## H6FeO3F3 (R3m)
DFT-HSE06 results
remark: not the ground state
net spin moment: 0.38 μB per atom

## MnCdNi$_2$ (I4/mmm), on the lattice of MnCdAl2
DFT-PBEsol results
net spin moment: 0.00 μB per atom

## LiY$_2$RuO$_6$ (C2/m), at 20 GPa
HLE17 results
net spin moment: 0.30 μB per atom

## VNiSi (P$\bar{6}$2m)
DFT-HSE06 results
remark: not the ground state
net spin moment: 0.57 μB per atom

## MnFeIr$_2$Co$_2$In$_2$ (P$\bar{4}$m2), P-4m2 order with 67% unlike pairs
DFT-r2SCAN results
net spin moment: 1.23 μB per atom

## VNbO$_4$ (Cmm2), spins up-up-down
DFT-PBEsol results
net spin moment: 0.10 μB per atom

## ZnCoSe2 (P-4m2)
DFT-HSE06 results
net spin moment: 0.00 μB per atom

## Zn$_3$PrBi$_2$ (P$\bar{3}$m1), +2.4% biaxial strain in the (0001) plane
DFT-PBEsol results
net spin moment: 0.42 μB per atom